Calculated properties

NiSi2 (Fm-3m); LDA; elastic constant C44: 78.46 GPa
SnPbSi6 (R3m); GFN1-xTB (tight binding); elastic constant C44: 13.75 GPa; Poisson's ratio (Hill average): 0.369; longitudinal speed of sound in a polycrystal: 3.920 km/s; transverse speed of sound in a polycrystal: 1.784 km/s; elastic Debye temperature: 205.8 K
WMoS2Te2 (P-6m2); PET-OMAD-S+D3(BJ) (machine-learned potential); elastic constant C44: 31.62 GPa; Poisson's ratio (Hill average): 0.239
MgSnN2 (P-6m2); PET-OMat-S (machine-learned potential); elastic constant C44: 109.7 GPa